Computed values

With r²SCAN with HSE06 band edges, we obtain for F replacing O in monoclinic Na2S2O3 (anhydrous sodium thiosulfate) [P2_1/c, No. 14] (site 4e at 0.16 0.7 0.12, in the growth that favours it most) an E_f(q = +1, EF = E_VBM) of -0.06 eV, an E_f(q = 0, EF = E_VBM) of 1.21 eV and an E_f(q = -1, EF = E_VBM) of 4.16 eV.